With DFT-PBEsol, we obtain for TiTaNbC3 in P4mm a volume per atom of 10.7 Å³/atom.